Simulation summary

| crystal | symmetry | system | theory | remark | result |
|---|---|---|---|---|---|
| Ta(NtBu)(NEt2)3 adsorbed on Si(100)-(2×1), with one OH and one H on each dimer, and every OH on the same side of the row | - | intact molecule, surface coverage 0.42 nm^-2 | RPBE-D3//r2SCAN+rVV10 | not checked against measurements; at best metastable, as a reacted form is lower in r2SCAN+rVV10 | adsorption energy (negative if bound) -0.96 eV |
| baddeleyite-type HfO2 | - | substitutional nickel impurity at the hafnium site (Ni_{Hf}), M_tot = 2 μ_B at q = 0, M_tot = 1 μ_B at q = -1 | HSE06 hybrid DFT | the spin is unsure; from an extrapolated curve; such values missed their lab check | Franck–Condon relaxation energy in charge state 0 after a vertical transition from charge state -1 1.19 eV; SHR in charge state 0, from the geometry of charge state -1 38 |
| α-cristobalite SiO2(101) with a single-silanol density of 4.9 nm⁻² | - | band of the Si-O stretch of OH bonded to Si (mixed with the bend of OH bonded to Si; one mode per cell) at the reacting site after the step Hf-O-H* + SiH3(NiPr2) → Hf-O-SiH3* + HNiPr2 (earlier: HfCl4 binds at O-H and loses Cl as HCl, then H2O replaces the grafted group's Cl with OH, releasing HCl (three times)), in-plane cell area of 1.6 nm² | r2SCAN+rVV10 | not checked against measurements; the product may have lower forms | absolute IR intensity A per cell (E-field perpendicular to the surface) 27 km/mol |
| Nb | Im-3m, no. 229 | under (110)[1-11] shear, all other stress components relaxed | r2SCAN meta-GGA | - | shear-induced dilatation at 1.4% shear strain 0.0 % |
| GaInO4Zn | P2/m, no. 10 | vacancy–aluminum complex (V_{In}–Al_{Zn}), ordered cation sublattice, most stable configuration taken separately for each charge state | DD-r2SCAN | not checked against measurements | (-1/-2) double acceptor level above the valence band 1.94 eV; pressure derivative of the (-1/-2) level position above the valence-band maximum -5 meV/GPa; pressure coefficient of the energy separation from the (-1/-2) level up to the CBM 28 meV/GPa |
| bare Ru(0001) | - | reaction Ru(EtCp)2 → C14H17Ru* + H* (by C-H scission; Ru(EtCp)2 = bis(ethylcyclopentadienyl)ruthenium) at a full inhibitor layer of hexamethyldisilazane (bound by SiMe3(NHSiMe3) → Si2C6H18N* + ½ H2; 1.9 per nm²), less one molecule per cell,, 1.57 nm² cell, gas at 10 Pa | transition-state theory on rev-vdW-DF2//r2SCAN+rVV10 | not checked against measurements; a higher saddle may lie on the way; other bonds change too; with estimated vibrations | log10 of the backward rate constant (s⁻¹) at 250 °C 7.0; log10 of the reactive sticking probability at 250 °C 0.0 |
| gas-phase reaction AlMe2(iBu) → AlMe2 + iBu | - | - | a collision-limit estimate on PBE0-D3(BJ) | not checked against measurements | log10 of the upper-bound first-order rate constant (s⁻¹) in the high-pressure limit at 200 °C -15.1; log10 of the upper-bound first-order rate constant (s⁻¹) in the high-pressure limit at 300 °C -9.1; log10 of the upper-bound first-order rate constant (s⁻¹) in the high-pressure limit at 400 °C -4.8 |
| monoclinic HfO2(010) between TiN(001) electrodes | - | O atom (bonded to 2 Hf at 1.96 to 1.99 Å and 1 Ti at 2.06 Å; 2.0 Å into the monoclinic HfO2(010) from the electrode's outer plane) in a stack | LAK ΔSCF on r2SCAN geometries | atoms' shifts narrowly missed their lab check; one small model of the interface; the stack has a lower, rebuilt form; the shift's zero is unsure by a few tenths of an eV | O 1s peak shift towards higher binding energy from the average position in monoclinic HfO2(010) at 3 to 5.5 Å from the metal surface -0.32 eV |
| Ge(100)-(2×1):H with one H bonded to each Ge of every dimer | - | band of the bend of GeH bonded to three Ge (2 modes per cell) at the reacting site before the step Ge-H* + SiMe3(NMe2) → Ge-NMe2* + SiHMe3, in-plane cell area of 1.3 nm² | rev-vdW-DF2 | not checked against measurements | absolute IR intensity A per cell (E-field perpendicular to the surface) 0.3 km/mol |
| SZn | F-43m, no. 216 | shear displacement of 1/2[1-10] across the (111) slip plane, shuffle-type slip plane | HSE06 on r2SCAN geometries | not checked against measurements | γ_usf with in-plane atomic positions held fixed and relaxation along the plane normal 957 mJ/m² |
| ZrO2 (polar orthorhombic, Pca2_1) co-doped with La on 3.12% and Ga on 3.12% of cation sites, with charge-compensating vacancies on 1.56% of the O sublattice | - | mechanically free, single Zr30LaGaO63 SQS, monodomain, long axis as 1, polarization as 3, sign of P taken from the fluorite reference | GGA-PBEsol | not checked against measurements | elastic modulus C11 338 GPa; elastic modulus C22 330 GPa; elastic modulus C33 327 GPa; elastic modulus C23 107 GPa; elastic modulus C13 101 GPa; elastic modulus C12 131 GPa |
| P at the Ir Σ11 (113) symmetric tilt GB with [1-10] tilt axis (fcc) | - | solute concentration at the boundary of 1 atom/0.86 nm² | RPBE | only its sign in r2SCAN was checked against measurements | ΔW_sep per solute atom (Rice-Wang), solute at the most stable site of either fracture surface, negative for embrittlement -2.78 eV |